Benchmark for NaScW2O8 (P2/c)

Density. Calculations give 6.43 g/cm³ with r²SCAN. Experiment gives 6.34 g/cm³ (single crystal).